Within r2SCAN+D3(BJ), Te substituting for Se (site 8 of 8) in TaW2MoSe8 (Cm) (3.12% Te) is found to have a density of states within about 0.4 eV of the Fermi level of 0.231 states/eV per atom.

rhombohedral Cs3GaF6(11-20) surface (R-3) (slab thickness = 10.1 Å) was studied in HISS+SOC (remark: doubtful: the cells may differ in a second way, such as a distortion that only some of them made, so their differences needn't come from the stated change), where its ionization potential equals 9.37 eV.

Within DFT (LDA), rhombohedral Hf2ZrNbN4(11-20) surface (R-3m) (slab thickness = 6.3 Å) (remark: doubtful: it includes the strain energy of another functional's geometry) is found to have a surface energy of 3.18 J/m².

tetragonal Sr2CaMg3 (P4/mmm) was studied in MACE-MPA-0 (machine-learned potential), where its energy of formation equals -0.06 eV per atom.

Within HSE06+D3, a neutral Sc vacancy (site 1 of 2) in trigonal Sc2H2ClBr3 (P3m1) (calculated in a cell of 32 atoms) is found to have a largest shift of a host atom of 2.353 Å.

Within DFT-r2SCAN, Pb substituting for Sn in Cu10Sn3 (P63/m) (1 in 6) is found to have a substitution energy of 0.76 eV.

tetragonal YCo2Si2(100) surface (I4/mmm) (slab thickness = 7.7 Å) was studied in SCAN+rVV10 (remark: doubtful: it includes the strain energy of another functional's geometry), where its surface energy equals 2.56 J/m².

A (10-10) surface slab of Sc3Ru2Ir (thickness ≈ 8 Å, indexed as {211} in the underlying cubic cell, Rh substituted for the outermost Ir) was studied in DFT-HSE06, where its density of states within about 0.2 eV of the Fermi level equals 0.357 states/eV per atom.

Within mBJ, tetragonal Sc4SiGeO10 (I-4m2) is found to have a mean electron mass of 0.87 electron masses.

Within DFT-HSE06, rhombohedral Pt2Sn5 (R-3m) is found to have a calculated band gap of 0.00 eV.

orthorhombic LaAuIn(110) surface (Pnma) (slab thickness = 8.1 Å) was studied in DFT-PBEsol, where its density of states within about 0.2 eV of the Fermi level equals 0.630 states/eV per atom.

The (110) surface of La2H5 (I41/amd) (7.8 Å film) was studied in DFT-HSE06 (remark: doubtful: it includes the strain energy of another functional's geometry), where its surface energy equals 0.84 J/m².